Calculated properties

tetragonal La₂MgSi₂(221) surface (P4/mbm) / r2SCAN / surface energy: 1.14 J/m2
NaBeSb (P63/mmc), (0001) surface / r2SCAN / surface energy: 0.45 J/m2
orthorhombic Cu₂GaTe₃(051) surface (Imm2) / r2SCAN+rVV10 / surface energy: 0.57 J/m2
Ni3Se8 (R-3), (21-31) surface / r2SCAN+rVV10 / surface energy: 0.66 J/m2